Simulation summary

splitting of surface-bound (CH3)2NNH2 into surface-bound CH3N(CH2)NH2 and H on the ruthenium (0001) surface already carrying 1.9 ethylcyclopentadienyl ligands per square nanometer, A = 1.59 nm² by optB88-vdW//rev-vdW-DF2 (remark: the same calculation in rev-vdW-DF2 missed its lab check on clean surfaces' barriers; the clean surface's cell may differ in width) => energy of the transition state less that on the clean surface, both relative to the gas 0.73 eV
H transfer from adsorbed Mo(N(CH3)2)4 to the surface to form Mo(CH3NCH2)(N(CH3)2)3* + H* on Mo(110) already covered with 11.4 O atoms/nm², A = 1.75 nm² by r2SCAN+rVV10//rev-vdW-DF2 (remark: the same calculation in rev-vdW-DF2 missed its lab check on clean surfaces' barriers; the layer has a lower arrangement that the search missed; it binds differently on the clean surface) => energy of the transition state less that on the clean surface, both relative to the gas 2.18 eV
acac ligand detachment from Rh(acac)3* to give Rh(acac)2* + acac* on Rh(111) with H preadsorbed at 5.1 × 10¹⁴ atoms/cm², 1.57 nm² cell, acac: acetylacetonate by RPBE//rev-vdW-DF2 (remark: DFT didn't follow the whole path; the clean surface's value is doubtful) => energy of the transition state less that on the clean surface, both relative to the gas 0.33 eV